At the r2SCAN+U level, CdCoP2O7 (C2) shows a largest local moment of 2.65 μB, a magnetic polarization J of 0.00 T and a min(E_non-FM) − E_FM of -2 meV per magnetic atom.